Computed values

W-site Sn in amorphous W64B20N16, mean over sites / PBEsol on r2SCAN geometries (remark: not checked against measurements; a learned potential made the glass; only 2 sites gave a value; sites were chosen for an easy hop of the host's atom) / binding energy to a neighboring W vacancy (positive = attractive): 0.92 eV / vacancy exchange barrier with a neighboring W vacancy: 0.09 eV / vacancy-hop activation energy relative to W self-diffusion (migration barrier difference minus binding energy): -1.55 eV
Pt on W's site in amorphous W2N, mean over sites / RPBE on r2SCAN geometries (remark: not checked against measurements; a learned potential made the glass; some hops differ from the host atom's; sites were chosen for an easy hop of the host's atom) / binding energy to a neighboring W vacancy (positive = attractive): 0.08 eV
W-site La in amorphous W39Si23N38, mean over sites / DFT-r2SCAN (remark: not checked against measurements; a learned potential made the glass; only 1 site gave a value; sites were chosen for an easy hop of the host's atom) / binding energy to a neighboring W vacancy (positive = attractive): -0.11 eV
W-site Ti in amorphous W39Si23N38, mean over sites / DFT-r2SCAN (remark: not checked against measurements; a learned potential made the glass; sites were chosen for an easy hop of the host's atom) / binding energy to a neighboring W vacancy (positive = attractive): -0.24 eV / vacancy exchange barrier with a neighboring W vacancy: 0.90 eV / vacancy-hop activation energy relative to W self-diffusion (migration barrier difference minus binding energy): -0.33 eV
W-site Zr in amorphous W50Si20N30, mean over sites / PBEsol on r2SCAN geometries (remark: not checked against measurements; a learned potential made the glass; some hops differ from the host atom's; sites were chosen for an easy hop of the host's atom) / binding energy to a neighboring W vacancy (positive = attractive): 0.63 eV
W-site Nb in amorphous W2C, mean over sites / DFT-r2SCAN (remark: not checked against measurements; a learned potential made the glass; sites were chosen for an easy hop of the host's atom) / binding energy to a neighboring W vacancy (positive = attractive): 0.03 eV / vacancy exchange barrier with a neighboring W vacancy: 0.61 eV / vacancy-hop activation energy relative to W self-diffusion (migration barrier difference minus binding energy): -0.42 eV
W-site K in amorphous W2C, mean over sites / DFT-r2SCAN (remark: not checked against measurements; a learned potential made the glass; some hops differ from the host atom's; only 1 site gave a value; sites were chosen for an easy hop of the host's atom) / binding energy to a neighboring W vacancy (positive = attractive): 0.98 eV
W-site Ta in amorphous Ta40W35Si25, mean over sites / DFT-r2SCAN (remark: not checked against measurements; a learned potential made the glass; only 2 sites gave a value; sites were chosen for an easy hop of the host's atom) / binding energy to a neighboring W vacancy (positive = attractive): -0.03 eV / vacancy exchange barrier with a neighboring W vacancy: 1.28 eV / vacancy-hop activation energy relative to W self-diffusion (migration barrier difference minus binding energy): -0.25 eV